Task: estimate the DFT-HSE06 result for the (001) surface of BaTe2 (space group Pnma) (ending in Te over Ba, from the bulk band edges).
Answer: ionization energy 4.10 eV

Q: What does DFT-HSE06 give for a (10-11)-oriented surface of Ca10V3O24P3F2 (space group P-6, No. 174) (top layer O, then half a layer of Ca, O, O and CaOP, from the bulk band edges)?
A: The ionization energy is 7.37 eV.

Task: estimate the r2SCAN+rVV10 result for a (100)-oriented surface of Hf5Ba6S16 (space group I4/mmm, No. 139) (top layer Hf5Ba6S16, then Hf5Ba6S16, from the bulk band edges).
Answer: ionization energy 4.99 eV

Task: estimate the DFT-r2SCAN result for a (110)-oriented surface of BaSF (space group C2/m, No. 12) (top layer Ba, then F, from the bulk band edges).
Answer: ionization energy 3.87 eV